an O vacancy with added NH near the interface of amorphous HfO2 on amorphous In2O3, 1.3 Å into the amorphous In2O3 from interface 1 / TASK (remark: one site in one model; the glass itself may hold the carrier; the passivant doesn't stay bonded at the defect; the defect moves or rebonds away from this site; includes a wider rearrangement of the stack; an unsure charge correction; its depth differs with its charge; the same calculation in HSE06 missed its lab check) / Fermi level above the amorphous In2O3 VBM at which charge states +6 and +5 have equal formation energy 1.14 eV